Computed values

compound; symmetry; system; theory; remark; result
ordered SnSe0.5Te0.5; Cm; +1.5% strain along the [001] axis, no transverse cell relaxation; MACE-MPA-0 (machine-learned potential); -; "strain energy per atom 1.115 meV per atom; uniaxial stress (+ tensile, − compressive) 0.772 GPa"
NaSnN; P6_3mc; -; DFT (LDA); -; ΔHf -0.4 eV/atom
LiC; Immm; -; GW (G0W0 from PBE); -; theoretical energy gap 5.5 eV
Ca2TaSnO6; P4/mmm; -; PET-OMAD-S (machine-learned potential); -; atomic volume 13 Å^3/atom
Cu2HOI; Pnma; -; DFT (LDA); -; theoretical min. direct gap 0.549 eV
CuAu-type Ga0.5In0.5P; -; -; PET-OMAD-S (machine-learned potential); -; B0 71 GPa
Mn2Fe4CdPb; R-3m; keeping the Mn2Fe4CdGe lattice; DFT-PBEsol; -; total magnetic moment per atom 1.6 μB/atom
SnSb2Se2Te2; R-3m; under biaxial strain of -0.8% in the (0001) plane; PET-OMat-S (machine-learned potential); -; "strain energy per atom 0.904 meV per atom; average in-plane stress (tensile positive) -0.590 GPa"
GdScTe2; R-3m; -; SCAN; -; total magnetic moment per atom 1.8 μB/atom
wurtzite MgTe; -; under biaxial strain of -0.5% in the (0001) plane; DFT-r2SCAN; -; electron effective mass m* 0.20 mₑ
CdInS2Br; C2/m; -; r2SCAN+D3(BJ); doubtful: it includes the strain energy of another functional's geometry; ΔHf -0.9 eV/atom
ordered Si0.5Ge0.5; Imm2; -; GFN1-xTB (tight binding); -; B0 77 GPa